At the r²SCAN on HSE06 geometries level, Al on Ti's site in tetragonal SrTiO3 in I4/mcm (charge 0, spin 1/2, about C1 symmetry, nucleus: O with 1 Al at 1.91 Å, 1 Ti at 1.91 Å and 3 Sr at 2.74 to 2.78 Å, 2.62 Å from the atom with the most spin) (remark: this charge is never the stable one; some of the distortion may be the host's own; the sign means little, as η is near 1) shows an e²qQ/h for ¹⁷O of 1.60 MHz.